First-principles data

titanium monosilicide, (110) surface slab, roughly 7 Å in thickness, outermost Si sites occupied by Ge
functional: DFT (PBE)
work function Φ: 4.5 eV